First-principles data

Calculations on the dissociation of MoCl6 into MoCl5 and Cl in the gas phase with ωB97M-V//ωB97X-D3(BJ) (remark: not checked against measurements; far from the other functionals) yield a 0 K bond dissociation energy of 0.92 eV. Calculations on the gas-phase dissociation Se(OH)(OMe) → Se(OMe) + OH with B2GP-PLYP-D3(BJ)//ωB97X-D3(BJ) (remark: not checked against measurements) yield a 0 K bond dissociation energy of 2.80 eV. Calculations on the gas-phase dissociation SiH2Cl2 → SiH2Cl + Cl with PBE0-D3(BJ)//ωB97X-D3(BJ) (remark: not checked against measurements) yield a 0 K bond dissociation energy of 4.61 eV. With ωB97M-V//ωB97X-D3(BJ), we obtain for the dissociation of SiHClI into SiHI and Cl in the gas phase (remark: not checked against measurements) a 0 K bond dissociation energy of 3.23 eV. Calculations on the gas-phase dissociation Hmmp → CH3OCH2C(CH3)2 + OH (parent molecule: 1-methoxy-2-methyl-2-propanol) with r2SCAN-D4//ωB97X-D3(BJ) (remark: not checked against measurements) yield a 0 K bond dissociation energy of 3.81 eV. Calculations on the dissociation of SiF4(NH3) into SiF3(NH3) and F in the gas phase with r2SCAN-D4//ωB97X-D3(BJ) (remark: not checked against measurements) yield a 0 K bond dissociation energy of 6.69 eV. With CCSD(T)//ωB97X-D3(BJ), we obtain for the gas-phase dissociation GeMeF3 → GeF3 + CH3 (remark: not checked against measurements) a 0 K bond dissociation energy of 3.77 eV. Calculations on the dissociation of ZnFCl into ZnCl and F in the gas phase with CCSD(T)//ωB97X-D3(BJ) (remark: not checked against measurements) yield a 0 K bond dissociation energy of 5.29 eV. Calculations on Ni(CO)3(NH3) → Ni(CO)3 + NH3 (gas phase) with PBE0-D3(BJ)//ωB97X-D3(BJ) (remark: not checked against measurements) yield a 0 K bond dissociation energy of 0.61 eV. With CCSD(T)//ωB97X-D3(BJ), we obtain for the dissociation of MoCl3I into MoCl2I and Cl in the gas phase (remark: not checked against measurements; some of this molecule's thresholds have a large triples correction) a 0 K bond dissociation energy of 3.40 eV. With r2SCAN-D4//ωB97X-D3(BJ), we obtain for Co(CO)2(NO)(PH3) → Co(CO)(NO)(PH3) + CO (gas phase) (remark: not checked against measurements) a 0 K bond dissociation energy of 2.03 eV. Calculations on the gas-phase dissociation InMe2(nPr) → InMe2 + nPr with B2GP-PLYP-D3(BJ)//ωB97X-D3(BJ) (remark: not checked against measurements) yield a 0 K bond dissociation energy of 2.49 eV. Calculations on the gas-phase dissociation NiCl2(NCMe) → NiCl2 + MeCN (NCMe: acetonitrile) with ωB97M-V//ωB97X-D3(BJ) (remark: not checked against measurements) yield a 0 K bond dissociation energy of 0.91 eV. Calculations on SnCl(OH)3 → SnCl(OH)2 + OH (gas phase) with PBE0-D3(BJ)//ωB97X-D3(BJ) (remark: not checked against measurements) yield a 0 K bond dissociation energy of 3.52 eV. Calculations on the gas-phase dissociation GaCl2(OtBu) → GaCl2 + OtBu with B2GP-PLYP-D3(BJ)//ωB97X-D3(BJ) (remark: not checked against measurements) yield a 0 K bond dissociation energy of 3.87 eV. With r2SCAN-D4//ωB97X-D3(BJ), we obtain for the dissociation of CFBr into CBr and F in the gas phase (remark: not checked against measurements) a 0 K bond dissociation energy of 4.99 eV. With r2SCAN-D4//ωB97X-D3(BJ), we obtain for the dissociation of IrOF3 into IrOF2 and F in the gas phase (remark: not checked against measurements) a 0 K bond dissociation energy of 3.21 eV. Calculations on the gas-phase dissociation SiCl(NHMe) → Si(NHMe) + Cl with B2GP-PLYP-D3(BJ)//ωB97X-D3(BJ) (remark: not checked against measurements) yield a 0 K bond dissociation energy of 4.46 eV. Calculations on the gas-phase dissociation Ge(OMe) → Ge + OCH3 with PBE0-D3(BJ)//ωB97X-D3(BJ) (remark: not checked against measurements; an atom's spin-orbit lowering may be too small) yield a 0 K bond dissociation energy of 3.54 eV. Calculations on the gas-phase dissociation WCl2(NH2) → WCl2 + NH2 with ωB97M-V//ωB97X-D3(BJ) (remark: not checked against measurements; a ground state's spin is unsure) yield a 0 K bond dissociation energy of 4.29 eV. Calculations on the gas-phase dissociation SeH(iPr) → Se(iPr) + H with B2GP-PLYP-D3(BJ)//ωB97X-D3(BJ) (remark: not checked against measurements) yield a 0 K bond dissociation energy of 3.13 eV. With r2SCAN-D4//ωB97X-D3(BJ), we obtain for W(CO)4(NH3) → W(CO)3(NH3) + CO (gas phase) (remark: not checked against measurements) a 0 K bond dissociation energy of 2.05 eV. With PBE0-D3(BJ)//ωB97X-D3(BJ), we obtain for the gas-phase dissociation BHMe → BMe + H (remark: not checked against measurements) a 0 K bond dissociation energy of 3.32 eV. Calculations on the CH2NH2 + CH2NH2 dissociation channel of the isolated H2NCH2CH2NH2 molecule (parent molecule: ethylenediamine) with PBE0-D3(BJ)//ωB97X-D3(BJ) (remark: not checked against measurements) yield a 0 K bond dissociation energy of 3.02 eV.